First-principles data

Crystal, Space group, Functional, Remark, Magnetic moment [μB per atom]
scandium germanide ScGe, "Fm-3m, cubic", r²SCAN, -, 0.00
Co8GeSi2, "Immm, orthorhombic", r²SCAN, -, 0.98
copper zirconium tungsten sulfide Cu6ZrWS8, "F-43m, cubic", r2SCAN+rVV10, -, 0.00
MgVO3, P-1, r²SCAN, -, 0.00
ferroelectric LiTaO3, "R3c, rhombohedral", HSE06, -, 0.00
niobium nitride Nb4N5, "I4/m, tetragonal", r²SCAN, -, 0.00
neodymium indium telluride Nd10In3Te3, "P-62m, hexagonal", r²SCAN, 4f moments left out; the magnetic order is undecided, 0.00
Pt2Te, P63/mmc, r²SCAN, -, 0.00
Ca3(PO4)2, R-3m, r²SCAN, -, 0.00
K2NiF4-type Ca2GeO4, "I4/mmm, tetragonal", r²SCAN, -, 0.00
Sr3Fe2O5Br2, I4/mmm, HSE06+D3, -, 0.00
YGa2, P6/mmm, r²SCAN, -, 0.00